Simulation summary

YAlF₆ (Fm3̄m, No. 225)
functional: PET-OMat-S (machine-learned potential)
bulk modulus: 93 GPa

Hf₂GaBi₃ (P4̄m2, No. 115), -4.5% (001) biaxial strain, out-of-plane dimension fixed
functional: PET-MAD-S 1.6 (machine-learned potential)
energy relative to the unstrained cell: 64.29 meV/atom
mean in-plane stress, positive in tension: -10.96 GPa

InAl₃PAs₃ (Pmm2, No. 25), under 4 GPa
functional: GW (G₀W₀@PBEsol)
calculated band gap: 1.71 eV

ordered Ba₀.₅Sr₀.₅Te (R3m, No. 160)
functional: GLLB-SC
hole mass (harmonic mean over directions): 0.456 m_e

MgCd₄S₂Se₃ (R3m, No. 160)
functional: BLYP
hole mass (harmonic mean over directions): 0.270 m_e

La₄Ga₂SiGe₅ (C2, No. 5)
functional: vdW-DF2
remark: doubtful: it includes the strain energy of another functional's geometry
energy of formation: -0.47 eV per atom

GaSc₂Al₃N₆ (P3m1, No. 156)
functional: PET-OMAD-S (machine-learned potential)
bulk modulus: 225 GPa

Au₂ZnGeS₄ (I4̄2m, No. 121)
functional: r2SCAN
remark: without LO-TO splitting
top optical phonon: 355 cm⁻¹